Simulation summary

hybrid DFT (HSE06) run on gallium vacancy near the interface of HfO2 with the (110) surface of GaAs, depth 3.3 Å in GaAs from interface 2, the lower (110) GaAs face in contact with HfO2, bonded to 4 As (remark: one site in one model; shallow levels aren't counted; the defect moves or rebonds away from this site) finished: energetically favoured charge state with EF at the top of the GaAs valence band = 3 e, q(EF = E_CBM), GaAs = -3 e